Computed values

When Ba2AuSe2Br (space group R-3m) is calculated with SCAN, the electron effective mass is 0.61 m0. When BaZn2Si2O7 (space group Cmcm) (+3% shear strain between [100] and [001]) is calculated with DFT (PBEsol), the electron effective mass is 0.41 m0. We ran r2SCAN meta-GGA on tetragonal NaCu2VS4 (space group P-42m) and found that its electron effective mass is 2.92 m0. We ran HSE06+D3(BJ) on monoclinic C10H6O6 (space group C2/c) (under an applied pressure of 6 GPa) and found that its electron effective mass is 1.96 m0. When orthorhombic CsRbLi2Br4 (space group Imm2) (+1.2% [100]/[010] shear strain) is calculated with optPBE-vdW, the electron effective mass is 0.38 m0. When monoclinic C12H16CdN2S8 (space group C2/m) (+1.6% equibiaxial strain in (010), other strain components zero) is calculated with rVV10, the electron effective mass is 1.69 m0. We ran PBEsol+D3(BJ) on monoclinic Au2ZnSiS3Se (space group Cm) and found that its electron effective mass is 0.39 m0. When NaYbO2 (space group R-3m) is calculated with DFT (PBEsol), the electron effective mass is 0.38 m0. We ran WC on tetragonal Cu2GaVS4 (space group I-4) and found that its electron effective mass is 1.43 m0. We ran DFT (PBEsol) on wurtzite zinc selenide (space group P63mc) ([11-20] axis strained by +3%, remaining dimensions unchanged) and found that its electron effective mass is 0.09 m0. In the lab, unstrained ZnSe (cubic, F-43m) shows an electron mass of 0.17 m_e. When V2WO8 (space group Cmm2) (+1% biaxial strain in the (001) plane, other dimensions held) is calculated with DFT (PBEsol), the electron effective mass is 0.79 m0. We ran r2SCAN meta-GGA on orthorhombic Cs3ReO4 (space group Imm2) (remark: doubtful) and found that its electron effective mass is 1.80 m0. We ran GLLB-SC on orthorhombic Mg2CdS2Te (space group Cmc21) (+4.5% equibiaxial strain in (001)) and found that its electron effective mass is 0.26 m0. When triclinic Li4In2Al2Se3S5 (space group P1) is calculated with r2SCAN meta-GGA, the electron effective mass is 0.36 m0. When triclinic Cu3AgGe2S4Se2 (space group P1) is calculated with r2SCAN meta-GGA, the electron effective mass is 0.11 m0. When orthorhombic Na2NiO2 (space group Immm) is calculated with DFT (PBEsol), the electron effective mass is 1.15 m0.